hafnium palladium antimonide HfPdSb (Pnma), substitutional Bi impurity at the Sb site, 1 of 8 replaced / DFT (r2SCAN) / density of states within about 0.4 eV of the Fermi level: 0.372 states/eV per atom
SnI2O6F2 (P2_1), neutral F monovacancy (site 2 of 2), 44 atoms/cell / r2SCAN+rVV10 / net spin moment of the cell: 1 μB / largest spin moment on one atom: 0.132 μB
InGa4Sb5 (Imm2) / hybrid DFT (HSE06) / lattice constant a: 4.395 Å / lattice constant b: 21.99 Å / lattice constant c: 6.215 Å / density: 5.543 g/cm³ / mean distance to the nearest neighbour: 2.672 Å / shortest distance between two atoms: 2.657 Å
SnO2 (P6222) / MACE-MPA-0 (machine-learned potential) / formation energy: -1.44 eV/atom [experiment: SnO2 (tetragonal, P42/mnm): formation enthalpy -580.7 kJ/mol (298 K)]
MnFe2PtNi12 (I4/mmm), neutral Mn-on-Ni antisite (next to 4 Fe and 8 Ni), 32-atom cell / DFT (r2SCAN) / mean outward shift of the defect site's first shell of neighbours: 0.033 Å / largest shift of a host atom: 0.073 Å
calcium cobalt oxide Ca2Co3O8 (C2/m), substitutional Cl impurity at the O site (site 1 of 3), 1 of 16 replaced / DFT (r2SCAN) / density of states within about 0.4 eV of the Fermi level: 0.284 states/eV per atom / spin polarisation near the Fermi level: -90.01 % / net spin moment of the cell: 5 μB / largest spin moment on one atom: 0.721 μB
Sc2PtSn intermetallic (P2_1/m), (010) facet, 6.6-Å-thick slab / MGGAC / work function: 3.88 eV
Ir2CuZn intermetallic (P4mm) / DFT (r2SCAN) / lattice constant a: 2.727 Å / lattice constant c: 7.259 Å / density: 15.79 g/cm³ / mean distance to the nearest neighbour: 2.622 Å / shortest distance between two atoms: 2.585 Å